DFT results

crystal & space group & system & functional & result \\
\hline
AgNi2VS4 & P-42m & Sn substituting for V, 1 in 4 & PBEsol+DMFT & largest lasting moment of a d shell in the paramagnet 0.684 μB; largest instantaneous moment of a d shell 1.762 μB \\
Nb2WS4Se2 & Cm & - & HSE06+D3(BJ) & computed band gap 0.0 eV \\
Ba5Co5O14 & P-3m1 & S substituting for O (site 1 of 3), 1 in 14 & LDA+U & net spin moment of the cell 11 μB; largest spin moment on one atom 2.958 μB \\
Ge₂SeTe & Pmc2₁ & - & r²SCAN+rVV10 & lattice constant a 3.985 Å; lattice constant b 4.590 Å; lattice constant c 11.45 Å; density 5.582 g/cm³; mean distance to the nearest neighbour 2.600 Å; mean spacing of the layers 5.722 Å \\